1. amorphous GaZnO_x (Ga/Zn = 1/1), O atom (bonded to 2 Ga and 2 Zn at 1.89 to 2.28 Å) (the lower in coupling of 2 such), defect-free quenched configuration #4: DFT (r2SCAN) (remark: such values missed their lab check; a learned potential made the glass; the sign means little, as η is near 1) quadrupole coupling C_Q of ¹⁷O 3.00 MHz, field-gradient asymmetry η 0.92
2. the reaction HCOOH* → CHOH* + O* on Ru(10-15) precovered with 8.9 O per nm², 1.35 nm² cell: harmonic transition-state theory on rev-vdW-DF2 (remark: this method missed its lab check on clean surfaces' barriers; the barrier may be too high, as the path starts above the reactants' lowest state; the layer rearranges into a higher form than its reference, and a lower one may exist; the search may have missed a lower arrangement of the layer) log10 of the forward rate constant in s⁻¹ (200 °C) -4.0, log10 of the forward rate constant in s⁻¹ (300 °C) -1.2, log10 of the forward rate constant in s⁻¹ (400 °C) 0.8, log10 of the reaction probability per collision from the gas (300 °C, if the layer doesn't block it) -10.1
3. the reaction Ni(dmap)2* → Ni(CH3N(CH3)CH2C(CH3)O)(dmap)* + H* on Ni/Si-terminated NiSi(111) precovered with 3.9 I per nm², 1.54 nm² cell, dmap: 1-dimethylamino-2-propoxide: harmonic transition-state theory on RPBE//rev-vdW-DF2 (remark: the saddle has no imaginary mode on a rigid slab; any barrier to entering the layer is left out; may be too fast, as any rise to the separated fragments isn't counted) log10 of the reaction probability per collision from the gas (300 °C, if the layer doesn't block it) -14.2
4. reaction Ru(chd)(CO)3(g) + Al(CH3)3(g) → RuAl(s) + C6H6(g) + 1/4 C2H4(g) + 3 CO(g) + 5/2 CH4(g), chd: 1,3-cyclohexadiene: rev-vdW-DF2 (remark: this method missed its lab check, putting depositions too far uphill) electronic reaction energy -0.07 eV, reaction free energy with each gas at 1 bar (200 °C) -3.08 eV, reaction free energy with each gas at 1 bar (300 °C) -3.66 eV, reaction free energy with each gas at 1 bar (400 °C) -4.23 eV
5. interstitial H near the interfaces of the Hf0.5Zr0.5O2/SiO2 stack on Si(001), 1.7 Å into the amorphous SiO2 from interface 2, the first interface of SiO2 with Hf0.5Zr0.5O2, bonded to 1 O at charge +1, bonded to 2 Hf at charge -1, Fermi level at the VBM of Si, against H2 molecules: DFT (r2SCAN) (remark: one site in one model; not checked against measurements) formation energy (charge +1) 0.09 eV, formation energy (charge 0) 2.41 eV
6. a Wulff-shaped particle of rock salt (Fm-3m) AlN, with water at a chemical potential of -1.5 eV from a free molecule's energy at 0 K, from bulk and surface energies alone: PBEsol on r2SCAN+rVV10 geometries (remark: the same calculation in r2SCAN+rVV10 missed its lab check) equivalent sphere diameter below which it is more stable than the wurtzite (P63mc) phase (at that phase's density) 2.3 nm
7. amorphous Al2O3 on amorphous In3GaZn2O8, O vacancy with added F (charge +1; 1.2 Å into the amorphous In3GaZn2O8 from the interface; nearest its centre are F at 0.0 Å, Ga at 1.9 Å and In at 2.2 Å) in a stack: PBEsol on HSE06 geometries (remark: atoms' shifts narrowly missed their lab check; one small model of the interface) initial-state O 1s binding-energy shift caused by the defect (one atom 3.2 Å from the defect's centre, the 3rd highest in value of 3 sorts there) 0.12 eV, initial-state O 1s binding-energy shift caused by the defect (one atom 3.2 Å from the defect's centre, the 2nd highest in value of 3 sorts there) 0.19 eV, initial-state O 1s binding-energy shift caused by the defect (one atom 3.2 Å from the defect's centre, the highest in value of 3 sorts there) 0.37 eV, initial-state Ga 2p binding-energy shift caused by the defect (one atom 3.2 Å from the defect's centre) 0.18 eV, initial-state Al 2p binding-energy shift caused by the defect (one atom 3.2 Å from the defect's centre) 0.39 eV, initial-state O 1s binding-energy shift caused by the defect (one atom 3.4 Å from the defect's centre, the lower in value of 2 sorts there) 0.29 eV
8. gaseous Ni(CO)2(PH3), name: dicarbonyl(phosphine)nickel: binary-encounter-Bethe (BEB) theory on G0W0 levels//ωB97X-D3(BJ) (remark: not checked against measurements) peak total electron-impact ionization cross section 15.3 Å², electron energy at the peak of the ionization cross section 91 eV
9. Ir(100) with adsorbed C2H2: detailed balance with unit sticking on optB88-vdW//rev-vdW-DF2 (remark: the same calculation in rev-vdW-DF2 missed its lab check on binding energies) log10 of the desorption rate constant in s⁻¹ (200 °C) -20.1, log10 of the desorption rate constant in s⁻¹ (300 °C) -13.6, log10 of the desorption rate constant in s⁻¹ (400 °C) -9.0
10. amorphous InGaZnO_x (In/Ga/Zn molar ratio 1/4/1), Zn atom (bonded to 4 O; 2.87 Å from the defect) at interstitial H (charge -1; as H on metal; nearest metals Zn at 1.8 Å, In at 1.9 Å, Ga at 2.9 Å, Zn at 2.9 Å and In at 3.1 Å): DFT (r2SCAN) (remark: not checked against measurements; a learned potential made the glass; usually not the lowest form at this charge; without the cell's charged background, about 0.2 eV higher per unit of positive charge; with the core hole its sign may differ) initial-state Zn 1s binding-energy shift (relative to its element's mean in the defect-free film) -0.08 eV, initial-state Zn 1s binding-energy shift (relative to the same atom without the defect) -0.13 eV
11. free-standing wurtzite (P6_3mc) AlN(0001) slab with 7 cation layers, 2×2 cell of 33 Å², terminated by 3 OH⁻ (positive face) and 3 H⁺ (negative face), with 1 Al replaced by Ga in the surface cation layer at the positive face: r2SCAN on r2SCAN+rVV10 geometries (remark: not checked against measurements) solution energy (taking up wurtzite GaN and giving off wurtzite AlN) 0.062 eV per Ga
12. gas-phase ligand exchange V(N(CH3)2)4 + AlH3 → VH(N(CH3)2)3 + AlH2(N(CH3)2): transition-state theory with Eckart tunneling on ωB97M-V//ωB97X-D3(BJ) (remark: not checked against measurements; overstated, as the saddle lies below the reactants; the pair may be trapped as a complex) log10 of the reaction probability per collision (100 °C, high-pressure limit) -1.5, log10 of the reaction probability per collision (200 °C, high-pressure limit) -1.9, log10 of the reaction probability per collision (300 °C, high-pressure limit) -2.2, log10 of the reaction probability per collision (400 °C, high-pressure limit) -2.3
13. uncharged aqueous species [RhCl3(H2O)3], singlet octahedral complex: ωB97M-V/SMD//B3LYP-D4 with 12 explicit outer waters total intrinsic atomic orbital charge on the outer waters 0.31 e
14. ordered Hf0.5Zr0.5O2 (space group Pc, monoclinic), (Al(Zr) + Ga(Hf)) complex, polar orthorhombic phase, Hf and Zr in alternate (001) planes, charge -1, spin 1/2, about C1 symmetry, nucleus: O with 1 Al at 1.98 Å, 1 Zr at 2.02 Å and 1 Hf at 2.10 Å, 2.52 Å from the atom with the most spin: hybrid DFT (HSE06) (remark: this charge is never the stable one) isotropic ¹⁷O hyperfine coupling a -11.9 MHz, axial ¹⁷O hyperfine coupling b (A∥ = a + 2b) -9.42 MHz, quadrupole coupling eQVzz/h of ¹⁷O -1.52 MHz, field-gradient asymmetry η 0.77, net spin on the atom (in its Voronoi cell) 0.052 electrons, net s spin on the atom (in its PAW sphere) 0.002 electrons
15. layered hexagonal (held flat) Zn0.67Mg0.33O with Sc on 4.17% of the cation sites and compensating vacancies on 2.08% of the cation sites, stress-free, one quasi-random Zn29Mg16Sc2O48 cell: DFT (r2SCAN) (remark: not checked against measurements) energy relative to the wurtzite phase 20.9 meV per formula unit
16. wurtzite GaN with 8.33% Ca and 8.33% Ti on the cation sublattice, (0001) film, 0% biaxial strain, one Ga40Ca4Ti4N48 SQS, single-domain: DFT (LDA) (remark: not checked against measurements) elastic constant C11 306 GPa, elastic constant C12 138 GPa, elastic constant C13 112 GPa, elastic constant C33 309 GPa, elastic constant C44 79 GPa